{"formula": "Ti₃C₂O", "sg": "C2/m", "case": "(010)-oriented surface, 13.6 Å slab", "xc": "BEEF-vdW", "electronic density of states near the Fermi level (within about 0.2 eV) [states/eV per atom]": 0.427}
{"formula": "Pt₅Zn₄Ga", "sg": "P4/mmm", "case": "(101)-oriented surface, 11.2 Å slab", "xc": "HISS", "electronic density of states near the Fermi level (within about 0.2 eV) [states/eV per atom]": 0.249}
{"formula": "CrNi₅Zn₄", "sg": "P4/mmm", "case": "(110)-oriented surface, 3.6 Å slab", "xc": "r2SCAN", "electronic density of states near the Fermi level (within about 0.2 eV) [states/eV per atom]": 0.867}
{"formula": "A15 W", "case": "(110)-oriented surface, 4.4 Å slab", "xc": "PBEsol", "electronic density of states near the Fermi level (within about 0.2 eV) [states/eV per atom]": 1.045}
{"formula": "Ti₄CoGe₃", "sg": "I4/mcm", "case": "(101)-oriented surface, 6.6 Å slab", "xc": "HISS", "electronic density of states near the Fermi level (within about 0.2 eV) [states/eV per atom]": 0.497}
{"formula": "In3Se", "sg": "R-3m", "case": "(11-20) surface, 9.8 Å film", "xc": "HSE06", "electronic density of states near the Fermi level (within about 0.2 eV) [states/eV per atom]": 0.363}
{"formula": "Co₈N", "sg": "Fm3̄m", "case": "(111)-oriented surface, 16.4 Å slab", "xc": "HSE06", "remark": "doubtful: the cells may be in different spin or electronic states, so their differences needn't come from the stated change", "electronic density of states near the Fermi level (within about 0.2 eV) [states/eV per atom]": 0.191, "degree of spin polarisation around E_F [%]": 38.26, "maximum atom-resolved spin moment [Bohr magnetons]": 2.191}
{"formula": "V₅GaAl₂", "sg": "I4/mmm", "xc": "r2SCAN+SOC", "electronic density of states near the Fermi level (within about 0.2 eV) [states/eV per atom]": 0.767}
{"formula": "Mg4La2PtAg", "sg": "Amm2", "case": "(110) surface, 5.8 Å film", "xc": "HSEsol", "electronic density of states near the Fermi level (within about 0.2 eV) [states/eV per atom]": 0.598}
{"formula": "Ti₃InN", "sg": "C2/m", "xc": "r2SCAN+SOC", "electronic density of states near the Fermi level (within about 0.2 eV) [states/eV per atom]": 0.617}
{"formula": "Ba₂MgSn₆", "sg": "P3̄m1", "xc": "r2SCAN+D3(BJ)-ATM", "remark": "doubtful", "electronic density of states near the Fermi level (within about 0.2 eV) [states/eV per atom]": 0.415}
{"formula": "CaAg₂GaS₄", "sg": "I4̄2m", "xc": "LDA", "electronic density of states near the Fermi level (within about 0.2 eV) [states/eV per atom]": 0.293}
{"formula": "Ti₂VCN₂", "sg": "I4/mmm", "case": "(110)-oriented surface, 8.3 Å slab", "xc": "TM", "electronic density of states near the Fermi level (within about 0.2 eV) [states/eV per atom]": 0.490}
{"formula": "Y₂GaTe", "sg": "Cmcm", "case": "(001)-oriented surface, 6.2 Å slab", "xc": "r2SCAN+SOC", "electronic density of states near the Fermi level (within about 0.2 eV) [states/eV per atom]": 1.056}
{"formula": "TiCoAl", "sg": "Cmcm", "case": "(100)-oriented surface, 7.7 Å slab", "xc": "HSE06", "electronic density of states near the Fermi level (within about 0.2 eV) [states/eV per atom]": 0.249}
{"formula": "GeBiTe3", "sg": "P21/m", "xc": "HSE06", "electronic density of states near the Fermi level (within about 0.2 eV) [states/eV per atom]": 0.429}
{"formula": "MgIrGe", "sg": "P4/nmm", "case": "(100)-oriented surface, 8.2 Å slab", "xc": "r2SCAN", "electronic density of states near the Fermi level (within about 0.2 eV) [states/eV per atom]": 0.387}
{"formula": "Ti₂CF₂ MXene", "case": "2D sheet, N = 3 layers", "xc": "HSE06+D3(BJ)", "electronic density of states near the Fermi level (within about 0.2 eV) [states/eV per atom]": 0.277}
{"formula": "PtCu5", "sg": "P2/m", "xc": "r2SCAN", "electronic density of states near the Fermi level (within about 0.2 eV) [states/eV per atom]": 0.290}
{"formula": "Mg3Sc4Al", "sg": "P4/mmm", "case": "(110) surface, 7.4 Å film", "xc": "PBEsol", "electronic density of states near the Fermi level (within about 0.2 eV) [states/eV per atom]": 1.275}
{"formula": "TiNb₂Mo₆", "sg": "P1̄", "xc": "r2SCAN+SOC", "electronic density of states near the Fermi level (within about 0.2 eV) [states/eV per atom]": 0.636}
{"formula": "TaTcIrAl", "sg": "F4̄3m", "case": "(110)-oriented surface, 10.9 Å slab", "xc": "r2SCAN+SOC", "electronic density of states near the Fermi level (within about 0.2 eV) [states/eV per atom]": 0.440}
{"formula": "Ta₆W₅Mo", "sg": "Immm", "case": "(010)-oriented surface, 20.4 Å slab", "xc": "HISS", "electronic density of states near the Fermi level (within about 0.2 eV) [states/eV per atom]": 0.657}
{"formula": "SrPdNiAl5", "sg": "Imm2", "case": "(010) surface, 10.8 Å film", "xc": "r2SCAN", "electronic density of states near the Fermi level (within about 0.2 eV) [states/eV per atom]": 0.497}
{"formula": "Mg₂YPd", "sg": "Cmcm", "case": "(001)-oriented surface, 16.5 Å slab", "xc": "r2SCAN", "electronic density of states near the Fermi level (within about 0.2 eV) [states/eV per atom]": 0.471}
{"formula": "ZrV2B2", "sg": "I4/mmm", "case": "(100) surface, 6.8 Å film", "xc": "PBEsol", "electronic density of states near the Fermi level (within about 0.2 eV) [states/eV per atom]": 0.840}
{"formula": "Al₂AsSb", "sg": "R3̄m", "xc": "optB88-vdW", "electronic density of states near the Fermi level (within about 0.2 eV) [states/eV per atom]": 0.369, "Fermi-surface average of v_F [10⁵ m/s]": 8.299}
{"formula": "ScB₄", "sg": "P4/mbm", "case": "(100)-oriented surface, 10.4 Å slab", "xc": "HSE06", "electronic density of states near the Fermi level (within about 0.2 eV) [states/eV per atom]": 0.172}
{"formula": "TiAgCuAl", "sg": "P4mm", "case": "(110)-oriented surface, 8.0 Å slab", "xc": "PBEsol", "electronic density of states near the Fermi level (within about 0.2 eV) [states/eV per atom]": 0.881}
{"formula": "Hf3Si", "sg": "Pm-3m", "case": "(111) surface, 4.9 Å film", "xc": "HSE06", "electronic density of states near the Fermi level (within about 0.2 eV) [states/eV per atom]": 1.124}
{"formula": "Mg₄In₃Ga₂", "sg": "C2/m", "case": "(100)-oriented surface, 9.2 Å slab", "xc": "PBEsol", "remark": "doubtful", "electronic density of states near the Fermi level (within about 0.2 eV) [states/eV per atom]": 0.481}
{"formula": "Os₂B₃", "sg": "P6₃/mmc", "case": "(101̄0)-oriented surface, 10.1 Å slab", "xc": "HSE06", "electronic density of states near the Fermi level (within about 0.2 eV) [states/eV per atom]": 0.191}